At the r2SCAN+rVV10 level, C4H9CaCl2N3O11 [P-1, #2] shows a 2p orbital population per C atom (occupied states) of 2.4, a barycentre of the filled part of the C 2p band referenced to the valence band edge E_v of -5.52 eV, a 2p orbital population per O atom (occupied states) of 4.8, a barycentre of the filled part of the O 2p band referenced to the valence band edge E_v of -3.84 eV, a 2p orbital population per N atom (occupied states) of 3.9 and a barycentre of the filled part of the N 2p band referenced to the valence band edge E_v of -5.09 eV.
According to r2SCAN meta-GGA, LiDySn [P63mc, #186] has a 5d orbital population per Dy atom (occupied states) of 2.0, a Dy 5d-band center vs. E_F (occupied states) of -1.84 eV, a 5s orbital population per Sn atom (occupied states) of 1.4, a Sn 5s-band center vs. E_F (occupied states) of -7.26 eV, a 5p orbital population per Sn atom (occupied states) of 3.5 and a Sn 5p-band center vs. E_F (occupied states) of -1.81 eV.
At the r2SCAN meta-GGA level, La10Ga3Te3 [P-62m, #189] shows a 5d orbital population per La atom (occupied states) of 2.2, a La 5d-band center vs. E_F (occupied states) of -1.46 eV, a 4f orbital population per La atom (occupied states) of 0.1, a La 4f-band center vs. E_F (occupied states) of -1.17 eV, a 4s orbital population per Ga atom (occupied states) of 1.2 and a Ga 4s-band center vs. E_F (occupied states) of -5.52 eV.
At the r2SCAN+U level, CeTiO3Br [C2/m] shows a 5d orbital population per Ce atom (occupied states) of 1.2, a barycentre of the filled part of the Ce 5d band referenced to the valence band edge E_v of -4.76 eV, a 4f orbital population per Ce atom (occupied states) of 1.2, a barycentre of the filled part of the Ce 4f band referenced to the valence band edge E_v of -0.38 eV, a 3d orbital population per Ti atom (occupied states) of 1.9 and a barycentre of the filled part of the Ti 3d band referenced to the valence band edge E_v of -5.38 eV.
According to r2SCAN+rVV10, Cs2Sr3Cl8 [C2/m, #12] has a 5p orbital population per Cs atom (occupied states) of 6.0, a barycentre of the filled part of the Cs 5p band referenced to the valence band edge E_v of -5.55 eV, a 3p orbital population per Cl atom (occupied states) of 5.8 and a barycentre of the filled part of the Cl 3p band referenced to the valence band edge E_v of -0.69 eV.
According to r2SCAN+U, Cs2NaTi3F12 [R-3m] has a 5p orbital population per Cs atom (occupied states) of 6.0, a barycentre of the filled part of the Cs 5p band referenced to the valence band edge E_v of -8.83 eV, a 3d orbital population per Ti atom (occupied states) of 2.0, a barycentre of the filled part of the Ti 3d band referenced to the valence band edge E_v of -3.76 eV, a 2p orbital population per F atom (occupied states) of 5.6 and a barycentre of the filled part of the F 2p band referenced to the valence band edge E_v of -5.77 eV.
According to r2SCAN meta-GGA, Sc5Si3 [I4/mcm] has a 3d orbital population per Sc atom (occupied states) of 1.9, a Sc 3d-band center vs. E_F (occupied states) of -1.70 eV, a 3p orbital population per Si atom (occupied states) of 3.4 and a Si 3p-band center vs. E_F (occupied states) of -2.55 eV.
According to r2SCAN+U, Ba4CaMn2O9 [P321, #150] has a 5p orbital population per Ba atom (occupied states) of 5.9, a barycentre of the filled part of the Ba 5p band referenced to the valence band edge E_v of -10.55 eV, a 3d orbital population per Mn atom (occupied states) of 4.8, a barycentre of the filled part of the Mn 3d band referenced to the valence band edge E_v of -3.26 eV, a 2p orbital population per O atom (occupied states) of 5.2 and a barycentre of the filled part of the O 2p band referenced to the valence band edge E_v of -1.57 eV.
At the r2SCAN+U level, Sr2MnSbO6 [I4/m, #87] shows a 2p orbital population per O atom (occupied states) of 5.2 and a barycentre of the filled part of the O 2p band referenced to the valence band edge E_v of -3.12 eV.
According to r2SCAN meta-GGA, SrZrTaIr2 [I-4m2, #119] has a 4d orbital population per Zr atom (occupied states) of 3.1, a Zr 4d-band center vs. E_F (occupied states) of -2.59 eV, a 5d orbital population per Ta atom (occupied states) of 4.0, a Ta 5d-band center vs. E_F (occupied states) of -2.40 eV, a 5d orbital population per Ir atom (occupied states) of 8.0 and an Ir 5d-band center vs. E_F (occupied states) of -3.21 eV.
At the r2SCAN meta-GGA level, La2NiSi2 [C2/m, #12] shows a 3p orbital population per Si atom (occupied states) of 3.0 and a Si 3p-band center vs. E_F (occupied states) of -2.37 eV.
At the r2SCAN meta-GGA level, Rb2Ga2Si3O10 [C2, #5] shows a 3p orbital population per Si atom (occupied states) of 0.9, a barycentre of the filled part of the Si 3p band referenced to the valence band edge E_v of -3.81 eV, a 2p orbital population per O atom (occupied states) of 5.1 and a barycentre of the filled part of the O 2p band referenced to the valence band edge E_v of -2.07 eV.
According to r2SCAN meta-GGA, Ca8SnGe2 [C2/m, #12] has a 5s orbital population per Sn atom (occupied states) of 1.7, a Sn 5s-band center vs. E_F (occupied states) of -7.41 eV, a 5p orbital population per Sn atom (occupied states) of 4.3, a Sn 5p-band center vs. E_F (occupied states) of -1.93 eV, a 4s orbital population per Ge atom (occupied states) of 1.7 and a Ge 4s-band center vs. E_F (occupied states) of -8.33 eV.
According to r2SCAN+rVV10, ZrTaTe4 [C2/m, #12] has a 5p orbital population per Te atom (occupied states) of 4.3 and a Te 5p-band center vs. E_F (occupied states) of -3.13 eV.
At the r2SCAN+U+rVV10 level, KUVCl6 [P-31c, #163] shows a 3d orbital population per V atom (occupied states) of 3.6, a barycentre of the filled part of the V 3d band referenced to the valence band edge E_v of -2.23 eV, a 3p orbital population per Cl atom (occupied states) of 5.5 and a barycentre of the filled part of the Cl 3p band referenced to the valence band edge E_v of -4.87 eV.
At the r2SCAN+rVV10 level, C6H14Cl2N2O2Pt [Pc, #7] shows a 2p orbital population per C atom (occupied states) of 3.0, a barycentre of the filled part of the C 2p band referenced to the valence band edge E_v of -4.98 eV, a 2p orbital population per O atom (occupied states) of 4.5, a barycentre of the filled part of the O 2p band referenced to the valence band edge E_v of -5.14 eV, a 3p orbital population per Cl atom (occupied states) of 5.5 and a barycentre of the filled part of the Cl 3p band referenced to the valence band edge E_v of -2.29 eV.
At the r2SCAN meta-GGA level, NbRuRhZn [F-43m, #216] shows a 4d orbital population per Nb atom (occupied states) of 4.1, a Nb 4d-band center vs. E_F (occupied states) of -3.53 eV, a 4d orbital population per Ru atom (occupied states) of 7.5, a Ru 4d-band center vs. E_F (occupied states) of -2.75 eV, a 4d orbital population per Rh atom (occupied states) of 8.3 and a Rh 4d-band center vs. E_F (occupied states) of -3.45 eV.
According to r2SCAN meta-GGA, RbCu2CrS4 [Ama2, #40] has a 3p orbital population per S atom (occupied states) of 4.7 and a S 3p-band center vs. E_F (occupied states) of -3.49 eV.
At the r2SCAN+rVV10 level, C6H6N2O5 [P-1, #2] shows a 2p orbital population per N atom (occupied states) of 3.2 and a barycentre of the filled part of the N 2p band referenced to the valence band edge E_v of -3.63 eV.
At the r2SCAN+rVV10 level, Ho6FeBi2 [P-62m] shows a 6p orbital population per Bi atom (occupied states) of 3.8 and a Bi 6p-band center vs. E_F (occupied states) of -3.00 eV.
At the r2SCAN meta-GGA level, ScNiIn [Pmma, #51] shows a 3d orbital population per Sc atom (occupied states) of 1.9, a Sc 3d-band center vs. E_F (occupied states) of -1.86 eV, a 3d orbital population per Ni atom (occupied states) of 8.9, a Ni 3d-band center vs. E_F (occupied states) of -1.83 eV, a 5s orbital population per In atom (occupied states) of 1.2 and an In 5s-band center vs. E_F (occupied states) of -5.94 eV.
According to r2SCAN+U, MnNbO4 [C2/m, #12] has a 3d orbital population per Mn atom (occupied states) of 4.9, a barycentre of the filled part of the Mn 3d band referenced to the valence band edge E_v of -3.84 eV, a 4d orbital population per Nb atom (occupied states) of 2.5, a barycentre of the filled part of the Nb 4d band referenced to the valence band edge E_v of -4.64 eV, a 2p orbital population per O atom (occupied states) of 4.9 and a barycentre of the filled part of the O 2p band referenced to the valence band edge E_v of -3.56 eV.
According to r2SCAN+rVV10, K2Hg3Sn2S8 [Aea2, #41] has a 3p orbital population per K atom (occupied states) of 6.0, a barycentre of the filled part of the K 3p band referenced to the valence band edge E_v of -12.94 eV, a 5d orbital population per Hg atom (occupied states) of 9.9, a barycentre of the filled part of the Hg 5d band referenced to the valence band edge E_v of -6.54 eV, a 5s orbital population per Sn atom (occupied states) of 1.2 and a barycentre of the filled part of the Sn 5s band referenced to the valence band edge E_v of -8.53 eV.
At the r2SCAN meta-GGA level, NbIr5 [Cmmm, #65] shows a 4d orbital population per Nb atom (occupied states) of 4.1, a Nb 4d-band center vs. E_F (occupied states) of -3.70 eV, a 5d orbital population per Ir atom (occupied states) of 7.9 and an Ir 5d-band center vs. E_F (occupied states) of -3.59 eV.
According to r2SCAN+rVV10, Tl2CaPbI6 [R3] has a 6s orbital population per Tl atom (occupied states) of 2.0, a barycentre of the filled part of the Tl 6s band referenced to the valence band edge E_v of -3.82 eV, a 6p orbital population per Tl atom (occupied states) of 0.9, a 6s orbital population per Pb atom (occupied states) of 2.0, a barycentre of the filled part of the Pb 6s band referenced to the valence band edge E_v of -6.91 eV and a 6p orbital population per Pb atom (occupied states) of 1.5.
According to r2SCAN meta-GGA, Zr4MoRu3 [P4/mmm] has a 4d orbital population per Zr atom (occupied states) of 2.9, a Zr 4d-band center vs. E_F (occupied states) of -2.39 eV, a 4d orbital population per Mo atom (occupied states) of 5.4, a Mo 4d-band center vs. E_F (occupied states) of -1.52 eV, a 4d orbital population per Ru atom (occupied states) of 7.4 and a Ru 4d-band center vs. E_F (occupied states) of -2.49 eV.
According to r2SCAN meta-GGA, CsKAuH3 [P63/mmc, #194] has a 5p orbital population per Cs atom (occupied states) of 6.0, a barycentre of the filled part of the Cs 5p band referenced to the valence band edge E_v of -8.34 eV, a 3p orbital population per K atom (occupied states) of 6.0, a barycentre of the filled part of the K 3p band referenced to the valence band edge E_v of -14.12 eV, a 5d orbital population per Au atom (occupied states) of 9.8 and a barycentre of the filled part of the Au 5d band referenced to the valence band edge E_v of -3.08 eV.
According to r2SCAN meta-GGA, PdCuZn [I4mm, #107] has a 4d orbital population per Pd atom (occupied states) of 9.5, a Pd 4d-band center vs. E_F (occupied states) of -3.17 eV, a 3d orbital population per Cu atom (occupied states) of 9.8, a Cu 3d-band center vs. E_F (occupied states) of -2.95 eV, a 3d orbital population per Zn atom (occupied states) of 10 and a Zn 3d-band center vs. E_F (occupied states) of -7.57 eV.
According to r2SCAN+rVV10, C12H12Cl4N2O4 [C2/c] has a 2p orbital population per C atom (occupied states) of 2.5, a barycentre of the filled part of the C 2p band referenced to the valence band edge E_v of -5.38 eV, a 1s orbital population per H atom (occupied states) of 0.7, a barycentre of the filled part of the H 1s band referenced to the valence band edge E_v of -5.20 eV, a 2p orbital population per O atom (occupied states) of 4.5 and a barycentre of the filled part of the O 2p band referenced to the valence band edge E_v of -3.54 eV.
At the r2SCAN meta-GGA level, Sr2CuF6 [Cmce, #64] shows a 3d orbital population per Cu atom (occupied states) of 9.1, a barycentre of the filled part of the Cu 3d band referenced to the valence band edge E_v of -1.27 eV, a 2p orbital population per F atom (occupied states) of 5.8 and a barycentre of the filled part of the F 2p band referenced to the valence band edge E_v of -2.75 eV.
At the r2SCAN+rVV10 level, C16H13CuIN2P [P-1, #2] shows a 2p orbital population per N atom (occupied states) of 3.4, a barycentre of the filled part of the N 2p band referenced to the valence band edge E_v of -5.37 eV, a 1s orbital population per H atom (occupied states) of 0.7, a barycentre of the filled part of the H 1s band referenced to the valence band edge E_v of -6.63 eV, a 3d orbital population per Cu atom (occupied states) of 9.7 and a barycentre of the filled part of the Cu 3d band referenced to the valence band edge E_v of -1.28 eV.
According to r2SCAN meta-GGA, CuGa2Se4 [I-42m, #121] has a 3d orbital population per Cu atom (occupied states) of 9.6, a Cu 3d-band center vs. E_F (occupied states) of -2.04 eV, a 4s orbital population per Ga atom (occupied states) of 1.0, a Ga 4s-band center vs. E_F (occupied states) of -7.30 eV, a 4p orbital population per Ga atom (occupied states) of 1.7 and a 4p orbital population per Se atom (occupied states) of 4.5.